Computed values

HSE06 ΔSCF on r2SCAN+rVV10 geometries gives a surface O atom (bonded to H and Hf, and to Zr of the adsorbate; accepting an H bond from O; 1.7 Å below the adsorbate-free surface's top heavy atom) beside the adsorbed product of the step O-H* + ZrCp(NMe2)3 → O-Zr(C5H5)(NMe2)2* + HNMe2 on OH-terminated amorphous HfO2 (6.7 OH nm⁻²) (adsorbate coverage of 0.84 per nm²) (remark: its lab check passed, but had no case like this; one small patch, and a learned potential made the glass; the product may have lower forms) an O 1s core ionization energy (relative to the vacuum level of the surface with no adsorbate, calibrated using one experimental peak) of 535.86 eV and a XPS chemical shift of O 1s from the substrate component of 1.51 eV.
HSE06 ΔSCF on r2SCAN+rVV10 geometries predicts that a surface O atom (bonded to H and 2 Zr, and to Hf of the adsorbate; level with the adsorbate-free surface's top heavy atom) beside the adsorbed product of the step O-H* + Hf(NMe2)4 → O-Hf(NMe2)3* + HNMe2 on hydroxylated monoclinic ZrO2(001) surface (7.5 bridging OH/nm²) (adsorbate coverage of 0.93 per nm²) (remark: its lab check passed, but had no case like this; the product may have lower forms) has an O 1s core ionization energy (relative to the vacuum level of the surface with no adsorbate, calibrated using one experimental peak) of 536.97 eV and a XPS chemical shift of O 1s from the substrate component of 1.92 eV.
HSE06 ΔSCF on r2SCAN+rVV10 geometries gives an O atom (bonded to H and C; donating an H bond to O) of intact adsorbed HCOOH on hydroxylated β-Ga2O3(010) surface with 5.8 terminal and 5.8 bridging OH groups per nm² (adsorbate coverage of 0.73 per nm²) (remark: its lab check passed, but had no case like this; partly dissociated, with a bond stretched by over 18%; at best metastable, as a reacted form is lower) an O 1s core ionization energy (relative to the vacuum level of the surface with no adsorbate, calibrated using one experimental peak) of 538.28 eV and a XPS chemical shift of O 1s from the substrate component of 2.53 eV.
r2SCAN ΔSCF on r2SCAN+rVV10 geometries gives an O atom (in C6H19N3OTa; bonded to H and Ta, and to 2 La of the surface; donating an H bond to O) of the adsorbed product of the step O-Ta(NMe2)4* + H2O → O-Ta(NMe2)3(OH)* + HNMe2 (earlier: Ta(NMe2)5 binds at O-H and loses NMe2 as HNMe2) on hydroxylated hexagonal La2O3(0001) (10.0 OH/nm²) (adsorbate coverage of 0.83 per nm²) (remark: its lab check passed, but had no case like this; one of several forms of this termination; the surface is metastable, as it has a lower form; the product may have lower forms; a little less sure, as it converged slowly) an O 1s core ionization energy (relative to the vacuum level of the surface with no adsorbate, calibrated using one experimental peak) of 534.67 eV.
PBEsol ΔSCF on r2SCAN+rVV10 geometries gives an O atom (bonded to C, and to Ti of the surface; one of 2 alike) of intact adsorbed W(CO)6 on bare anatase TiO2(101) (coverage 0.86 per nm²) (remark: its lab check passed, but had no case like this) an O 1s core ionization energy (relative to the vacuum level of the surface with no adsorbate, calibrated using one experimental peak) of 539.34 eV and a XPS chemical shift of O 1s from the substrate component of 3.67 eV.
HSE06 ΔSCF on r2SCAN+rVV10 geometries predicts that an O atom (bonded to C) of intact adsorbed CO on Si0.5Ge0.5(100)-p(2×2) (clean, asymmetric-dimer model) (adsorbate coverage of 0.82 per nm²) (remark: one random arrangement of the alloy; less sure, as electrons probably drifted into a level that the hole pulls down) has an O 1s core ionization energy (relative to the vacuum level of the surface with no adsorbate, calibrated using one experimental peak) of 538.41 eV.
PBEsol ΔSCF on r2SCAN+rVV10 geometries predicts that an O atom (bonded to 3 Ta of the surface; one of 4 alike) of reacted RuO4 (split into Ru (on Ta) and 4 × O (on Ta)) on bare θ-TaN(0001), ending in Ta (adsorbate coverage of 1.12 per nm²) (remark: its lab check passed, but had no case like this; the surface is metastable, as it has a lower form; other products may be lower) has an EB(O 1s) (EF = 0, calibrated to one experimental line) of 530.72 eV.
r2SCAN ΔSCF gives an O atom (bonded to 1 Si at 1.60 Å and 1 La at 2.20 Å with an angle of 137°; bonded to the added La; 4.5 Å into the amorphous SiO2 from the electrode's outer plane) at La on Si's site (3.0 Å into the amorphous SiO2 from the electrode's outer plane) in a stack of W(110)/a-SiO2/W(110) MIM structure with 1.8 added oxygen atoms per nm² (remark: atoms' shifts narrowly missed their lab check; one small model of the interface; the stack has a lower, rebuilt form; includes a wider rearrangement of the stack; atoms move off their sites; the oxide's binding energies are probably too high) an O 1s core-electron binding energy (CEBE) from the Fermi level, with one-line calibration to experiment of 530.72 eV.